Calculated properties

Compound & Space group & Theory & Result \\
\hline
monoclinic Bi4Mg2SrBa2 & C2/m & DFT (PBEsol) & mean atomic volume 34 Å3/atom \\
monoclinic CoBaSO & P2_1/m & r2SCAN meta-GGA & mean atomic volume 19 Å3/atom \\
orthorhombic PdRb2F3Br & Amm2 & AM05 & formation energy from the elements -2.0 eV/atom \\
tetragonal Ni2Zr3Hf & P4mm & mBEEF & D(E) averaged from about 0.2 eV below to about 0.2 eV above E_F 0.859 states/eV per atom \\